{"compound": "antiperovskite Ca3BiN", "space_group": "Pm-3m", "system": "C on Bi's site, in the growth that favours it most", "method": "r2SCAN with HSE06 band edges", "formation energy in the +1 charge state with the Fermi level at the valence band maximum [eV]": 3.46, "formation energy in the 0 charge state with the Fermi level at the valence band maximum [eV]": 3.44, "formation energy in the -1 charge state with the Fermi level at the valence band maximum [eV]": 3.74}
{"compound": "monoclinic HfO2", "system": "Ta_Hf-Ca_Hf complex", "method": "HSE06", "remark": "the host may rearrange around Ca_Hf–Ta_Hf(+1); the host may rearrange around Ca_Hf(0)", "pairing energy for Fermi level at the host's own trapped hole's level (energy released on pairing) [eV]": 0.12}
{"compound": "As4FeSi4", "space_group": "No. 1", "system": "S_As, site 1a at 0.16 0.02 0.31", "method": "DD-RSH-CAM", "donor level (0/+1) above E_v [eV]": 1.30, "donor level (0/+1) below E_c [eV]": 0.03}
{"compound": "GaInO3", "space_group": "No. 148", "system": "O_i", "method": "HSE06", "transition level (-2/0) above E_v [eV]": 3.29, "transition level (-2/0) below E_c [eV]": 0.13}
{"compound": "AgAsO5Sn(110)", "space_group": "No. 15", "system": "outermost layer O, subsurface AgOAs, from the bulk band edges", "method": "r2SCAN", "valence band maximum below the vacuum level [eV]": 6.9}
{"compound": "BaLu2O4", "space_group": "No. 62", "system": "Lu_Ba", "method": "DD-RSH-CAM", "remark": "further charges may be stable", "PL FWHM (300 K, hole capture, initial charge 0) [eV]": 0.65}
{"compound": "Fe2InO4(001)", "space_group": "No. 13", "system": "outermost layer a half-occupied layer of In, subsurface O, from the bulk band edges", "method": "HSE06", "valence band maximum below the vacuum level [eV]": 5.8}
{"compound": "NiP2Se6", "space_group": "No. 5", "method": "r2SCAN+rVV10", "layer height h from lowest to highest nucleus [angstrom]": 3.20, "lattice strain on going from bulk to free-standing monolayer [%]": 0.0, "bulk layer spacing d [angstrom]": 6.57, "shortest interlayer contact distance d_min [angstrom]": 3.84}
{"compound": "HO4PSn", "space_group": "No. 14", "system": "N_O, site 4e at 0.49 0.08 0.77", "method": "r2SCAN+rVV10 with HSE06 band edges", "remark": "further charges may be stable", "unpaired-electron count n_unp at a net charge of 0": 1, "unpaired-electron count n_unp at a net charge of -1": 0.00}
{"compound": "Ge7Si25", "space_group": "No. 1", "system": "Al_Ge, site 1a at 1.0 0.99 0.25", "method": "r2SCAN with HSE06 band edges", "acceptor level (-1/0) above E_v [eV]": 0.03, "acceptor level (-1/0) below E_c [eV]": 1.03}
{"compound": "GeTiY(100)", "space_group": "No. 129", "system": "outermost layer GeTiY, subsurface GeTiY", "method": "r2SCAN", "atom-projected moment m of the Ti atoms closest to the surface [μ_B]": 0.92}
{"compound": "Ag3AuF8(011)", "space_group": "No. 21", "system": "outermost layer F, subsurface 3 F", "method": "r2SCAN", "atom-projected moment m of the Ag atoms closest to the surface [μ_B]": 0.25}
{"compound": "CrF6Sc(100)", "space_group": "No. 225", "system": "outermost layer F, subsurface ScCrF4", "method": "r2SCAN+U", "position of filled surface states above the valence band edge [eV]": 0.92, "mean of the two principal surface stresses (tension positive) [N/m]": 0.6}
{"compound": "ordered BeSe0.5S0.5(110)", "space_group": "No. 122", "system": "outermost layer Be2SeS, subsurface Be2SeS", "method": "r2SCAN", "surface formation energy [J m⁻²]": 0.6}
{"compound": "CaCo2P2(001)", "space_group": "No. 139", "system": "outermost layer a half-occupied layer of Ca, subsurface P", "method": "r2SCAN", "WF [eV]": 1.7}
{"compound": "ordered Hf0.5Zr0.5O2", "space_group": "No. 7", "system": "Y_Hf-Ta_Hf complex, an ordered alloy", "method": "HSE06", "remark": "the host may rearrange around Y_Hf(+1)", "pairing energy for Fermi level at the host's own trapped hole's level (energy released on pairing) [eV]": -0.08}